First-principles data

| Crystal | System | Method | Remark | Axial hyperfine parameter b of ⁹¹Zr (defined by A∥ = a + 2b) [MHz] |
|---|---|---|---|---|
| baddeleyite (zirconia) | Y–F defect pair (YZr–FO), charge -1, spin 1/2, on the O site with 3 Zr at a mean 2.09 Å, about C1 symmetry, nucleus: Zr with 6 O at 2.09 to 2.30 Å and 1 F at 2.18 Å, with the most spin | DD-PBE0 on HSE06 geometries | hardly checked against measurements for such a metal; the orbital term is left out, and may be large; the isotropic part lacks core polarization | -10.7 |